hydroxylated w-ZnO(0001) with a bridging OH coverage of 5.6 nm⁻², C atom (in C7H19N2Sn; bonded to 3 H and C; one of 2 alike) of the adsorbed product of the step O-H* + Sn(iPr)(NMe2)3 → O-Sn(iPr)(NMe2)2* + HNMe2, surface coverage 0.92 nm⁻² by r2SCAN ΔSCF on r2SCAN+rVV10 geometries (remark: not checked against measurements; the slab has an unscreened polarization field; the product may have lower forms) -> core-level C 1s binding-energy shift (relative to C bonded to 3 H and C in gaseous Sn(iPr)(NMe2)3) -1.53 eV, initial-state part of the C 1s shift (relative to C bonded to 3 H and C in gaseous Sn(iPr)(NMe2)3) -0.65 eV, final-state (screening) part of the C 1s shift (relative to C bonded to 3 H and C in gaseous Sn(iPr)(NMe2)3) -0.88 eV